First-principles data

crystal & case & method & remark & initial-state Zn 1s binding-energy shift (relative to its element's mean in the defect-free film) [eV] & initial-state Zn 1s binding-energy shift (relative to the same atom without the defect) [eV] \\
\hline
low-density a-InGaZnO$_4$ (ρ = 5.24 g/cm³) & Zn atom (bonded to 4 O; 3.96 Å from the defect) at an O vacancy holding two H (charge +2; as one H on metal and a hydroxyl; the missing O was bonded to 2 In and 2 Zn; nearest metals Zn at 1.9 Å, Zn at 2.0 Å, In at 2.3 Å, In at 2.7 Å and Ga at 3.5 Å) & r2SCAN & not checked against measurements; a learned potential made the glass; without the cell's charged background, about 0.2 eV higher per unit of positive charge; with the core hole its sign may differ & -0.15 & -0.02 \\